1. Hf/AlN/GaN heterostructure under −1.6% strain with a six-monolayer barrier and In in monolayer 2 of the channel: DFT (PBEsol) (remark: planes in order from the GaN) sheet carrier concentration 16.7 10¹²/cm², minimum buckling height of the nitride planes 0.59 Å, depth of the electron gas 3.66 Å, subband level spacing ΔE_sub 0.968 eV
2. Ti/AlN(11 ML)/GaN at +0% strain with In in channel plane 3: PBE (remark: planes in order from the GaN) sheet carrier concentration 42.6 10¹²/cm², minimum buckling height of the nitride planes 0.57 Å, depth of the electron gas 5.66 Å, subband level spacing ΔE_sub 1.01 eV
3. NbN on nitride planes Al·Al·Al·Al·Al·Ga·Ga·Ga·Ga on GaN at +0% strain, In in channel plane 2: DFT (PBEsol) (remark: planes in order from the GaN) sheet carrier concentration 11.7 10¹²/cm², barrier height (mean) 1.31 eV, minimum buckling height of the nitride planes 0.57 Å, depth of the electron gas 3.69 Å, subband level spacing ΔE_sub 0.808 eV
4. Zr on nitride planes Al·Al·Al·Al·Al·Al·Al·Al·Al·Ga·Ga·Ga on GaN at −2.4% strain, In in channel plane 3: DFT (PBEsol) (remark: planes in order from the GaN) sheet carrier concentration 21.2 10¹²/cm², barrier height (mean) 1.80 eV, minimum buckling height of the nitride planes 0.60 Å, depth of the electron gas 5.75 Å, subband level spacing ΔE_sub 1.18 eV
5. TiN on nitride planes Al·Al·Al·Al·Al·Al·Al·Al·Ga·Ga·Ga on GaN at −1% strain, In in channel plane 2: LDA (remark: planes in order from the GaN) sheet carrier concentration 14.0 10¹²/cm², barrier height (mean) 1.99 eV, minimum buckling height of the nitride planes 0.56 Å, depth of the electron gas 3.50 Å, subband level spacing ΔE_sub 0.929 eV
6. TiC on twelve Al–N bilayers on −2.4%-strained GaN with In in plane 3 of the channel: DFT (PBEsol) (remark: planes in order from the GaN) sheet carrier concentration 14.1 10¹²/cm², minimum buckling height of the nitride planes 0.60 Å, depth of the electron gas 5.79 Å, subband level spacing ΔE_sub 1.16 eV
7. NbC/AlN (11 ML)/GaN at +0% strain with In in plane 5 of the channel: DFT (PBEsol) (remark: planes in order from the GaN) sheet carrier concentration 19.7 10¹²/cm², barrier height (mean) 1.97 eV, minimum buckling height of the nitride planes 0.56 Å, depth of the electron gas 9.65 Å, subband level spacing ΔE_sub 0.865 eV
8. TaC on nitride planes Al·Al·Al·Al·Al·Al·Al·Al on GaN at +0% strain, In in channel plane 6: DFT (PBEsol) (remark: planes in order from the GaN) sheet carrier concentration 7.88 10¹²/cm², barrier height (mean) 2.07 eV, minimum buckling height of the nitride planes 0.57 Å, depth of the electron gas 12.0 Å
9. MoN on nitride planes Al·Al·Al·Al·Al·Al·Al·Ga·Ga·Ga on GaN at −2.4% strain, In in channel plane 4: DFT (PBEsol) (remark: planes in order from the GaN) sheet carrier concentration 20.0 10¹²/cm², barrier height (mean) 1.57 eV, minimum buckling height of the nitride planes 0.60 Å, depth of the electron gas 7.92 Å, subband level spacing ΔE_sub 1.17 eV
10. HfN on nitride planes Al·Al·Al·Al·Al·Al·Al·Al·Al·Al on GaN at −2% strain, In in channel plane 2: LDA (remark: planes in order from the GaN) sheet carrier concentration 39.1 10¹²/cm², barrier height (mean) 1.57 eV, minimum buckling height of the nitride planes 0.57 Å, depth of the electron gas 3.40 Å, subband level spacing ΔE_sub 1.10 eV
11. Sc/AlN/GaN heterostructure under +0% strain with a six-monolayer barrier and In in monolayer 6 of the channel: PBE (remark: planes in order from the GaN) sheet carrier concentration 22.7 10¹²/cm², barrier height (mean) 1.36 eV, minimum buckling height of the nitride planes 0.58 Å, depth of the electron gas 11.9 Å, subband level spacing ΔE_sub 0.691 eV